Simulation summary

| Crystal | Space group | Case | Theory | Remark | Result |
|---|---|---|---|---|---|
| Ag$_{2}$F$_{4}$O$_{2}$Ru | C2/m, no. 12 | - | rev-vdW-DF2 | doubtful | hole effective mass (harmonic mean over directions) 2.066 m_e |
| RbSbTe2 | R3m | (11-20) surface, 4.4 Å film | GGA-PBEsol | - | electron affinity (EA) 2.50 eV |
| Pd$_{7}$Pt$_{3}$(100) surface | C2/m, no. 12 | 6.9 Å film | HSEsol | - | vacuum work function 4.98 eV |
| Zr2Ti2VN5 | I4mm | (110) surface, 4.4 Å film | GGA-PBEsol | - | surface energy per unit area 1.42 J/m^2 |
| Cl$_{6}$MnSnTl$_{2}$(11$\bar{2}$0) surface | R$\bar{3}$, no. 148 | 7.4 Å film | GGA-PBEsol | not the ground state | surface energy per unit area 0.11 J/m^2 |
| AgCuGa$_{2}$Se$_{2}$Te$_{2}$ | C2, no. 5 | I on the Te site, 1 in 10 | vdW-DF3-opt2 | doubtful: it includes the strain energy of another functional's geometry | substitutional energy 0.11 eV |
| N$_{3}$WY(001) surface | Cmcm, no. 63 | 12.0 Å film | HSE | - | nearest-neighbor distance averaged over all atoms 1.917 angstrom; separation of the film's two opposite outermost atomic planes 11.43 angstrom; shortest interatomic distance 1.748 angstrom |
| ReB2-type B$_{2}$Ru(10$\bar{1}$0) surface | P6$_{3}$/mmc, no. 194 | 7.5 Å film | MGGAC | - | vacuum work function 4.91 eV |
| AuBr$_{2}$ClK$_{2}$Rb$_{2}$ | P2/m, no. 10 | - | HSE | - | computed band gap 3.76 eV |
| MgPd$_{3}$Sc$_{2}$(110) surface | P4/mmm, no. 123 | 9.3 Å film | r2SCAN+rVV10 | - | mean density of states in a window of roughly ±0.2 eV centred on E$_{F}$ 0.493 states/eV per atom |
| Zr4AlC2Sb | P-6m2 | neutral Al-on-Zr antisite (site 2 of 2), 32-atom cell | HSE | - | mean density of states in a window of roughly ±0.4 eV centred on E$_{F}$ 0.343 states/eV per atom |
| Bi$_{2}$Pt$_{3}$Se$_{2}$ | I2$_{1}$3, no. 199 | - | TM | - | mean density of states in a window of roughly ±0.4 eV centred on E$_{F}$ 0.257 states/eV per atom |